Calculated properties

Pb5SSe4 (space group Immm), +3.6% uniaxial strain along [001] by PET-OMat-S (machine-learned potential) -> mean atomic volume 29.8 A^3/atom